DFT results

Within r2SCAN, CaTiS3 (calcium titanium sulfide) (Pnma, orthorhombic) is found to have a volume per atom of 19.9 Å³/atom.
Zr6IrGe2 (P-62m, hexagonal) was studied in r2SCAN, where its bulk modulus equals 128 GPa.
NaCu2TeCl8 (P-1, triclinic) was studied in r2SCAN+U+rVV10, where its ΔE_hull equals 44 meV/atom, its ρ equals 3.19 g/cm³ and its E_form (SOC) equals -0.906 eV per atom.
Within r2SCAN+rVV10, C7H5N4Tl (C2/c, monoclinic) is found to have a CB effective mass m_n* within the layers of 3.0 m_e, a density of states effective mass for electrons of 4.2 m_e, an effective density of states for electrons at T = 300 K of 2.1e+20 per cm³, a gap to the next-higher conduction band of 0.00 eV, a hole mass of 2.2 m_e and an intralayer hole effective mass of 1.5 m_e.
Within r2SCAN, Na2SeS3 (P21/c) is found to have a volume per atom of 24.1 Å³/atom.
Within r2SCAN, WCoP2 (P63/mmc) is found to have an average Bader charge of W of 0.99 e, an average Bader charge of Co of 0.21 e and an average Bader charge of P of -0.60 e.
LiCaMnF6 (C2/c, monoclinic) was studied in r2SCAN+U, where its average Bader volume of Li equals 2.9 Å3, its average Bader volume of Ca equals 12.0 Å3, its average Bader volume of Mn equals 7.4 Å3 and its average Bader volume of F equals 14.8 Å3.
Within r2SCAN, Ag2In (I4/mmm) is found to have a hyperbolic spectral bandwidth Δ(ħω) of 0.00 eV and a mean imaginary dielectric constant ε₂ due to interband transitions at wavelengths of 800 to 2500 nm of 24.
La2AsS (R-3m, rhombohedral) was studied in r2SCAN+rVV10, where its ε_2^inter(3 eV) equals 5.4 and its ε_2^inter(5 eV) equals 6.9.
Within r2SCAN, SrPdGa2 (Cmcm, orthorhombic) is found to have an elastic constant C44 of 20.2 GPa, an elastic constant C55 of 44.6 GPa and an elastic constant C66 of 17.5 GPa.
Within r2SCAN+U, Ba2LaCo2TaO8 (P2/m, monoclinic) is found to have a net magnetic moment μ of 0.00 Bohr magnetons per atom.
Within r2SCAN, NaLa(NH2)4 (Cc, monoclinic) is found to have a ΔH_f of -0.57 eV per atom.